Computed values

With TASK, we obtain for ordered Hg0.75Cd0.25S in P-43m, #215 an energy at which optical absorption first reaches 10 per micrometre of 2.393 eV, an optical reflectivity at a wavelength of 589 nm of 21.06 %, an index of refraction n for 589 nm light of 2.633, an imaginary part of the refractive index at 589 nm of 0.379, an index of refraction n for 193 nm light of 1.823 and an imaginary part of the refractive index at 193 nm of 0.659.